Computed values

Compound  Space group  Functional  Remark  Mean clamped-ion dielectric constant  n$_{∞}$ (orientational average)
PbZn2HgS4  I-42m  r2SCAN  -  6.758  2.600
TiHfPtSe$_{6}$  P312, No. 149  r2SCAN  doubtful  15.25  3.905